DFT results

rhombohedral Co<sub>2</sub>Ga<sub>4</sub>Sc [R-3m, no. 166]; GGA-PBEsol; ΔH<sub>f</sub>: -0.42 eV per atom
trigonal Hg<sub>3</sub>S<sub>5</sub>Se<sub>3</sub>Zn<sub>5</sub> [P3m1, no. 156]; SOGGA; ΔH<sub>f</sub>: -0.47 eV per atom
monoclinic RhSnTe [P2<sub>1</sub>/c, no. 14]; mBJ; calculated band gap E<sub>g</sub>: 0.20 eV
tetragonal GeLi<sub>2</sub>S<sub>4</sub>Zn [I-42m, no. 121]; HSE (remark: doubtful); hole effective mass m<sub>h</sub>* harmonically averaged over directions: 0.686 m₀
rhombohedral Ni<sub>2</sub>PdSi<sub>4</sub> [R-3m, no. 166]; r²SCAN; N(E) within ~0.2 eV of E<sub>F</sub>: 0.257 states/eV per atom
tetragonal Au<sub>4</sub>Sb<sub>4</sub>Sr [I4/m, no. 87]; HSE; N(E) within ~0.2 eV of E<sub>F</sub>: 0.191 states/eV per atom
rhombohedral C<sub>2</sub>MgN<sub>4</sub>Zn [R-3m, no. 166]; LDA; hole effective mass m<sub>h</sub>* harmonically averaged over directions: 1.275 m₀
cubic F<sub>6</sub>PtSr [Fm-3m, no. 225], (001) in-plane biaxial strain of +1.5%; GGA-PBEsol; E(ε) − E(0): 3.394 meV per atom; avg. in-plane stress (+ = tension): 1.889 GPa
hexagonal LiMoO<sub>4</sub>Rb [P6<sub>3</sub>, no. 173]; r²SCAN (remark: doubtful: the cell is unstable against strain in DFT); bulk modulus B: 28 GPa
monoclinic AgCrTe<sub>2</sub> [Cm, no. 8]; GGA-PBEsol (remark: not the ground state; doubtful: it includes the strain energy of another functional's geometry); ΔH<sub>f</sub>: 0.01 eV per atom
rhombohedral AlCu<sub>4</sub>Ni<sub>2</sub> [R3m, no. 160]; LDA; net magnetic moment μ: 0.04 μ_B/atom
TiWS3Se [P3m1], on the lattice of NbWS3Se; rVV10; N(E) within ~0.4 eV of E<sub>F</sub>: 0.317 states/eV per atom; arithmetic mean of the Voigt and Reuss shear moduli: 24.47 GPa; Young's modulus (Voigt–Reuss–Hill average): 62.75 GPa; elastic stiffness coefficient c<sub>11</sub>: 168.7 GPa; elastic stiffness coefficient c<sub>12</sub>: 48.84 GPa; elastic stiffness coefficient c<sub>13</sub>: 11.06 GPa
monoclinic Ge<sub>4</sub>NiV<sub>5</sub> [Pm, no. 6]; HSE; ΔH<sub>f</sub>: -0.19 eV per atom
V2GaSi [P63/mmc]; GGA-PBEsol; bulk modulus B: 137 GPa
anti-K2NiF4-type As<sub>2</sub>Ca<sub>4</sub>O, (100) in-plane biaxial strain of -1.5%; DD-r²SCANH; calculated band gap E<sub>g</sub>: 2.11 eV
trigonal AsIn<sub>3</sub>Sb<sub>2</sub> [P-3m1, no. 164], P3m1 ordered phase, 17% dissimilar pairs; PBEsol+D3(BJ) (remark: doubtful: a label or description may not fit the structure that was computed); N(E) within ~0.4 eV of E<sub>F</sub>: 0.541 states/eV per atom
Al2In2PAsSb2 [Amm2]; MS1; average volume per atom: 28.1 Å³/atom
cubic OsTa<sub>3</sub> [Pm-3n, no. 223]; LDA; calculated band gap E<sub>g</sub>: 0.00 eV
tetragonal CoMo<sub>2</sub>Ru [P4/mmm, no. 123]; MACE-MPA-0 (machine-learned potential); arithmetic mean of the Voigt and Reuss shear moduli: 102.0 GPa; Young's modulus (Voigt–Reuss–Hill average): 271.5 GPa; elastic stiffness coefficient c<sub>11</sub>: 359.6 GPa; elastic stiffness coefficient c<sub>12</sub>: 231.0 GPa; elastic stiffness coefficient c<sub>13</sub>: 206.0 GPa; elastic stiffness coefficient c<sub>33</sub>: 394.2 GPa
triclinic C<sub>6</sub>H<sub>5</sub>ClN<sub>2</sub> [P-1, no. 2]; rVV10 (remark: doubtful); hole effective mass m<sub>h</sub>* harmonically averaged over directions: 3.753 m₀
orthorhombic Cd<sub>3</sub>Hg<sub>2</sub>Se<sub>4</sub>Te [Imm2, no. 44], (100) in-plane biaxial strain of +2%; HSE; calculated band gap E<sub>g</sub>: 0.49 eV
ZnSiCl6 [R-3]; PET-MAD-S 1.6 (machine-learned potential) (remark: without LO-TO splitting); maximum zone-center phonon frequency (no LO-TO splitting): 362 cm-1
orthorhombic CCrN<sub>2</sub>V<sub>2</sub> [Fmmm, no. 69]; BEEF-vdW; N(E) within ~0.4 eV of E<sub>F</sub>: 0.716 states/eV per atom; maximum atom-resolved spin moment: 1.501 Bohr magnetons
rhombohedral NiRuSi<sub>3</sub>W [R3m, no. 160]; r²SCAN; ΔH<sub>f</sub>: -0.16 eV per atom